1. tetragonal Ir2HfAl (I4/mmm): r2SCAN resistivity ρ at 300 K 12.0 μΩ cm
2. hexagonal Sc3RuPt2Ga3 (P-62m): r2SCAN resistivity ρ at 300 K 56.0 μΩ cm
3. tetragonal Nb4N5 (I4/m): r2SCAN resistivity ρ at 300 K 110.0 μΩ cm
4. monoclinic NiPt3Si4 (P2_1/m): r2SCAN resistivity ρ at 300 K 23.0 μΩ cm
5. hexagonal hafnium metal (P6_3/mmc): r2SCAN resistivity ρ at 300 K 53.0 μΩ cm [measured: Hf (hcp, P63/mmc): resistivity 35.1 μΩ cm (298 K)]
6. antiperovskite Sc3InN (Pm-3m): r2SCAN resistivity ρ at 300 K 22.0 μΩ cm
7. hexagonal Nb4GaSnC2 (P-6m2): r2SCAN resistivity ρ at 300 K 27.0 μΩ cm
8. ZrTiAs (I4/mmm): r2SCAN resistivity ρ at 300 K 20.0 μΩ cm
9. A15 Nb3Si: r2SCAN resistivity ρ at 300 K 110.0 μΩ cm
10. tetragonal CaNi2P2 (I4/mmm): r2SCAN resistivity ρ at 300 K 14.0 μΩ cm
11. Sr2Pt2Cu (Immm): PBEsol+SOC resistivity ρ at 300 K 17.0 μΩ cm
12. tetragonal CaPd2P2 (I4/mmm): r2SCAN resistivity ρ at 300 K 20.0 μΩ cm